* reaction RuO(dmbd)* → Ru(dmbd)* + O* on Ru(0001), dmbd: 2,3-dimethylbutadiene: r2SCAN+rVV10//rev-vdW-DF2 (remark: this method puts whole depositions too far uphill) energy change of the surface reaction, each species adsorbed on its own -0.63 eV
* elementary step N(CH3)2* + * → CH3NCH2* + H* on Mo(321): rev-vdW-DF2 (remark: not checked against measurements) energy change of the surface reaction, each species adsorbed on its own -0.34 eV